Task: estimate the PBEsol result for BeF2 [P6222].
Answer: me* 0.67 mₑ

Q: What does PBE give for tetragonal ordered CsGe0.5Sn0.5Cl3 [P4/mmm]?
A: The me* is 0.23 mₑ.